DFT results

Compound; Symmetry; System; Method; Remark; Result
a-SiO2 with OH coverage of 4.1 nm⁻²; -; "N atom (in C4H13N2Si; bonded to 2 C and Si; accepting an H bond from O) of the adsorbed product of the step O-H* + SiH(NMe2)3 → O-SiH(NMe2)2* + HNMe2, coverage 0.69 per nm²"; r2SCAN+rVV10; "one small patch, and a learned potential made the glass; the surface is metastable, as it has a lower form; the product may have lower forms"; "bond length N-C 1.47 Å; bond length N-Si 1.76 Å; hydrogen-bond length from H to its acceptor (accepted from O) 1.63 Å; height above the adsorbate-free surface's top heavy atom 0.6 Å"
a-In–Ga–Zn–O with cation ratio In:Ga:Zn = 1:2:1; -; "O atom (neighbours Ga at 1.83 Å (which has 3 O), Zn at 1.88 Å (4 O), In at 2.08 Å (5 O); 3.28 Å from the defect) at an O vacancy (charge +1; the missing O was bonded to 2 Ga and 1 Zn; nearest metals Zn at 1.8 Å, Ga at 1.9 Å, Ga at 2.3 Å, Ga at 2.9 Å and Ga at 3.6 Å)"; HSE06 on r2SCAN geometries; "not checked against measurements; a learned potential made the glass; this form is never the stable one in HSE06"; "isotropic ¹⁷O hyperfine coupling -60.4 MHz; principal ¹⁷O hyperfine value (smallest in size) -51.4 MHz; principal ¹⁷O hyperfine value (middle in size) -52.0 MHz; principal ¹⁷O hyperfine value (largest in size) -77.8 MHz"
NH2/NH-terminated amorphous Si3N4 (4.3 NH2/nm², 4.3 NH/nm²); -; "reaction [C4H8O]* + Ru(tmm)(CO)3 → [C4H8O]Ru(tmm)(CO)2* + CO (Ru(tmm)(CO)3 = tricarbonyl(trimethylenemethane)ruthenium) at a full inhibitor layer of butanal (bound by butanal → C4H8O*; 0.9 per nm²), 1.16 nm² cell"; r2SCAN+rVV10; "a spectator ligand has slipped on or left its metal; one patch of a glass that a learned potential made; the slab has a lower form"; "Bader charge of the reacting O atom at the transition state -1.35 e; Bader charge of the reacting Ru atom at the transition state 0.91 e; Bader charge of the reacting C atom at the transition state 1.13 e"
neutral Br atom interacting with a neutral Rh atom in vacuum; -; lowest electronic state found, classical scattering by the repulsive part of the potential, Rh striking Br at rest, by laboratory energy; scalar-relativistic r2SCAN; not checked against measurements; "nuclear stopping cross section (at 229 eV) 506 eV Å²; nuclear stopping cross section (at 686 eV) 995 eV Å²; nuclear stopping cross section (at 2288 eV) 1830 eV Å²; nuclear stopping cross section (at 6864 eV) 2880 eV Å²"
the gas-phase dissociative ionization e⁻ + Mo(NH2)2 → Mo(NH2)⁺ + NH2 + 2 e⁻; -; -; PBE0-D3(BJ)//ωB97X-D3(BJ); not checked against measurements; thermochemical threshold energy at 0 K 10.30 eV
alpha-Al2O3; R-3c; C on O's site next to N on O's site, charge 0, spin 1/2, about C1 symmetry, nucleus: O with 3 Al at 1.79 to 1.86 Å, 2.56 Å from the atom with the most spin; HSE06 hybrid DFT; -; "principal ¹⁷O hyperfine value (smallest in size) -7.38 MHz; principal ¹⁷O hyperfine value (middle in size) -7.64 MHz; principal ¹⁷O hyperfine value (largest in size) -28.0 MHz; core-polarization part of the isotropic ¹⁷O hyperfine coupling 5.15 MHz"
aqueous cleavage of the Si-C bond of Si(OH)3-CH2Cl (a cluster model of a low-k film, as made or after a plasma) by HF; -; 3 further explicit waters, etchant at 1 mol/L, associative path; DLPNO-CCSD(T)/CBS//B3LYP-D4 plus ωB97M-V/SMD solvation; this method missed its lab check; "Gibbs energy barrier at 25 °C (largest rise from the reactants or any minimum reached first) 152.1 kJ/mol; log10 of the Eyring rate per bond in s⁻¹ (25 °C, 1 mol/L of etchant) -13.8"
gas-phase dissociative ionization e⁻ + MoCl3(OiPr) → MoCl2(OiPr)⁺ + Cl + 2 e⁻; -; -; PBE0-D3(BJ)//ωB97X-D3(BJ); not checked against measurements; thermochemical threshold energy at 0 K 11.16 eV
Rh(111) (clean surface); -; C atom (bonded to 3 F and C) of intact adsorbed CF3COOH, coverage 1.01 per nm²; r2SCAN on r2SCAN+rVV10 geometries; -; "Bader charge of C (ground state) 1.86 e; Bader charge of C (with the core hole, counting its charge) 0.88 e; adsorbate's gain of Bader electrons with the core hole (which overstates the charge transfer) 0.59"
ZrCoP; Pnma; r2SCAN structure, axes b < a < c; PBEsol + Boltzmann transport with a constant mean free path; not checked against measurements; "transverse orbital magnetoresistance Δρ/ρ (averaged over three axes, with field times mean free path at 100 T nm) 2.9 %; transverse orbital magnetoresistance Δρ/ρ (averaged over three axes, with field times mean free path at 1000 T nm) 120 %; longitudinal orbital magnetoresistance Δρ/ρ (averaged over three axes, with field times mean free path at 100 T nm) 0.65 %; longitudinal orbital magnetoresistance Δρ/ρ (averaged over three axes, with field times mean free path at 1000 T nm) 12 %"
O vacancy in the vicinity of the a-InGa3Zn2O8/a-HfO2 interface; -; 2.6 Å into the amorphous InGa3Zn2O8 from interface 2, total charge +2, reaction: H in the O vacancy + H on a nearby anion → the vacancy + H2; HISS + transition-state theory with a kT/h prefactor; "one path at one site in one model; not checked against measurements"; "log10 of the zero-point-corrected reverse rate per second (at 125 °C) 10.1; log10 of the zero-point-corrected reverse rate per second (at 400 °C) 11.5"
dipolar dissociation (DD) channel e + CH2FCHF2 → F⁻ + [CHF2CH2]⁺ + e (gas phase, rearranged cation); -; parent molecule: 1,1,2-trifluoroethane; B2GP-PLYP-D3(BJ)//ωB97X-D3(BJ); not checked against measurements; thermochemical threshold energy at 0 K 8.88 eV
gas-phase dissociative electron attachment e⁻ + TeMe(CF3) → TeMe + CF3⁻; -; -; PBE0-D3(BJ)//ωB97X-D3(BJ); not checked against measurements; thermochemical threshold energy at 0 K 0.65 eV
m-HfO2(-111), clean surface; -; reaction Hf(OCH3)3* + CH3OH(g) → Hf(OCH3)4* + H* (on O) at a top Hf atom (originally bonded to 6 O), 1.31 nm² cell; rev-vdW-DF2//r2SCAN+rVV10; "not checked against measurements; a state may be metastable"; reaction energy of the ligand's uptake -0.70 eV
chlorine at the coincidence-lattice interface of rhodium (111) with the (0001) face of β-phase Si3N4; -; substituting on the most compressed Rh site, one solute atom per 1.56 nm², matched at 25:3 surface cells, rotated by 30°, Si3N4 strained by 2% and 2%; r2SCAN meta-GGA; "not checked against measurements; an idealized interface, with no sites tried inside the Si3N4"; segregation energy from a substitutional site in bulk Rh (negative if bound) -0.96 eV
gaseous MoH2Cl2⁻; -; anion of: dichlorodihydridomolybdenum; ωB97M-V//ωB97X-D3(BJ); -; ground-state spin multiplicity 4
Ga-doped SiGe (F-43m, 6.25% of Si sites substituted, 1.5×10²¹ cm⁻³); -; ordered alloy, periodic array of neutral dopants, at the undoped r2SCAN lattice, no spin-orbit coupling; r2SCAN meta-GGA; not checked against measurements; Fermi level below the valence band edge (undoped host with as many holes in jellium) 0.448 eV
gas-phase dissociation GeH2(NMe2)⁺ → GeH2⁺ (as loosely held pieces) + NMe2; -; -; ωB97M-V//ωB97X-D3(BJ); not checked against measurements; dissociation energy at 0 K 4.29 eV
gas-phase dissociative electron attachment e⁻ + ZnCl(dmae) → Zn(dmae) + Cl⁻; -; dmae: 2-dimethylaminoethoxo; B2GP-PLYP-D3(BJ)//ωB97X-D3(BJ); not checked against measurements; thermochemical threshold energy at 0 K 1.16 eV
a shorted capacitor of wurtzite Al0.67Sc0.33N (0001) between Pt(111) electrodes; -; 8 cation planes thick, ordered alloy with zigzag chains of the rarer cation, fcc Pt strained to fit the film, abrupt single-domain model; spin-polarized r2SCAN+rVV10 on geometries relaxed without spin; "the same calculation in r2SCAN+rVV10 missed its lab check; includes any change in the interface's bonding"; change in the electron barrier on polarization switching (pointing away from the electrode minus toward it) -0.35 eV
Ru(Me-amd)2(CO)2 adsorbed on Ru/Si-terminated CsCl-type RuSi(110); -; Me-amd: N,N'-dimethylacetamidinate; detailed balance with unit sticking on r2SCAN+rVV10//rev-vdW-DF2; the same calculation in rev-vdW-DF2 missed its lab check on binding energies; "log10 of the desorption rate constant in s⁻¹ (200 °C) 7.5; log10 of the desorption rate constant in s⁻¹ (300 °C) 9.7; log10 of the desorption rate constant in s⁻¹ (400 °C) 11.2"
neutral Rb atom interacting with a neutral Lu atom in vacuum; -; lowest electronic state found, relative to the separate atoms; scalar-relativistic Hartree-Fock; not checked against measurements; "interaction energy (1.4 Å apart) 50.41 eV; interaction energy (1.5 Å apart) 36.27 eV; interaction energy (1.6 Å apart) 26.48 eV; interaction energy (1.8 Å apart) 14.59 eV; interaction energy (2 Å apart) 8.326 eV; interaction energy (2.2 Å apart) 4.867 eV"
the fcc Rh(111) / 4 atomic planes of Mo2N (fcc metal with ordered N in half of its octahedral holes)(001) / fcc Rh(111) junction; -; listed from the bottom up, matched at 15:5:15 surface cells, strained by up to 2.5%, each crystal's close-packed rows turned from the last one's by 4° then 4°, the two leads twinned; DFT (PBEsol); "the same calculation in r2SCAN missed its lab check; an idealized interface"; work of adhesion (between the Mo2N and the upper Rh) 3.72 J/m²
gas-phase reaction SiHMe(OEt)2 → SiHMe(OEt) + OEt; -; -; PBE0-D3(BJ); -; "Si-O distance to the leaving ligand in the reactant 1.643 Å; total Wiberg-Mayer bond order to the leaving ligand 0.77; relaxed force constant of the bond that breaks 458 N/m; Bader charge on the leaving ligand in the reactant -0.83 e; electronic dissociation energy to unrelaxed fragments 499 kJ/mol"